Crystal; Symmetry; System; Functional; Work of adhesion to Cu(001) by r2SCAN [J/m²]; Wetting ratio with Cu(001) by r2SCAN
MgPd11P2; P4/mmm; partner: Cu(001), face: (0 0 1); r2SCAN; 3.27; 0.94
TiRh3IrAl; P4/mmm; partner: Cu(001); r2SCAN; 3.20; 0.92